DFT results

Task: estimate the optB88-vdW//rev-vdW-DF2 result for the reaction CH2CC(O)O* + O* → CHCC(O)O* + OH* on Ir(100) (remark: the same calculation in rev-vdW-DF2 missed its lab check).
Answer: activation barrier from the separately adsorbed reactants 1.14 eV

Q: What does r2SCAN+rVV10//rev-vdW-DF2 give for the reaction SiH4* + F* → SiH3* + HF* on Rh(111) precovered with 11.9 F per nm² (1.01 nm² cell) (remark: the same calculation in rev-vdW-DF2 missed its lab check on clean surfaces' barriers; it may split as it lands; a lower path, on which other bonds change too, may exist; the slab's lower magnetic state isn't used)?
A: The activation barrier from the separately adsorbed reactants is 0.73 eV.